Computed values

FeRh2In [P4/mmm, No. 123], at a pressure of 3 GPa / HSE / frequency of the lowest Γ-point optical mode (negative values denote imaginary frequencies): 136.9 1/cm